Simulation summary

compound  space group  system  theory  result
La2PdPtGe2N2  P-4m2, #115  -  PBEsol+DMFT  max. long-lived d moment (PM state) 0.028 Bohr magnetons; highest instantaneous on-site magnetic moment of the d electrons 0.754 Bohr magnetons; quasiparticle mass renormalisation 1.007
Mo3VS6Se2  P3m1, #156  neutral O at an interstitial site, 36-atom cell  PBEsol+DMFT  max. long-lived d moment (PM state) 0.542 Bohr magnetons; highest instantaneous on-site magnetic moment of the d electrons 1.838 Bohr magnetons
Co-Ni-Al compound CoNiAl  I41md, #109  substitutional Ge on the Al site (next to 2 Al, 6 Co and 4 Ni), 25% Ge  PBEsol+DMFT  max. long-lived d moment (PM state) 0.752 Bohr magnetons; highest instantaneous on-site magnetic moment of the d electrons 1.522 Bohr magnetons
Ti5Sn3O (titanium tin oxide)  P63/mcm, #193  neutral Sn-on-Ti antisite (8-fold site), 36-atom cell  PBEsol+DMFT  max. long-lived d moment (PM state) 0.228 Bohr magnetons; highest instantaneous on-site magnetic moment of the d electrons 1.697 Bohr magnetons
La3TiAlS7 (lanthanum titanium aluminum sulfide)  P63, #173  substitutional Se on the S site (site 3 of 3), 1 in 14  PBEsol+DMFT  max. long-lived d moment (PM state) 1.465 Bohr magnetons; highest instantaneous on-site magnetic moment of the d electrons 1.908 Bohr magnetons
Ru-Rh-Co compound Ru5Rh3Co4  P3m1, #156  -  PBEsol+DMFT  max. long-lived d moment (PM state) 0.927 Bohr magnetons; highest instantaneous on-site magnetic moment of the d electrons 1.694 Bohr magnetons
KRuPb2O6 (potassium ruthenium lead oxide)  P21/c, #14  (010)-oriented surface, 12.5 Å film  PBEsol+DMFT  max. long-lived d moment (PM state) 1.223 Bohr magnetons; highest instantaneous on-site magnetic moment of the d electrons 1.904 Bohr magnetons
CrTi3TaC5 (chromium titanium tantalum carbide)  R3m, #160  substitutional Hf on the Ti site (site 3 of 3), 1 in 12  PBEsol+DMFT  max. long-lived d moment (PM state) 1.449 Bohr magnetons; highest instantaneous on-site magnetic moment of the d electrons 2.308 Bohr magnetons
Hf-Mn compound HfMn  Fd-3m, #227  substitutional Zr on the Hf site, 1 in 12  PBEsol+DMFT  max. long-lived d moment (PM state) 0.655 Bohr magnetons; highest instantaneous on-site magnetic moment of the d electrons 2.151 Bohr magnetons
VPd5As (vanadium palladium arsenide)  P4/mmm, #123  substitutional Sb on the As site, 1 in 4  PBEsol+DMFT  max. long-lived d moment (PM state) 2.342 Bohr magnetons; highest instantaneous on-site magnetic moment of the d electrons 2.746 Bohr magnetons
SrMnNiAs2  I-4m2  Cr substituting for Mn, 1 in 5  PBEsol+DMFT  max. long-lived d moment (PM state) 3.045 Bohr magnetons; highest instantaneous on-site magnetic moment of the d electrons 3.335 Bohr magnetons
Fe-Rh compound Fe7Rh  Im-3m, #229  -  PBEsol+DMFT  max. long-lived d moment (PM state) 2.152 Bohr magnetons; highest instantaneous on-site magnetic moment of the d electrons 2.530 Bohr magnetons